Simulation summary

Within r2SCAN, antiperovskite ZnMn3N(100) is found to have a specific surface energy of 1.32 J m-2.